Simulation summary

Ca2 Pd1 Pt1 Sn4 (space group Amm2, orthorhombic) by r2SCAN meta-GGA -> a 7.458 Å, unit cell dimension b 4.429 Å, c-axis length 11.21 Å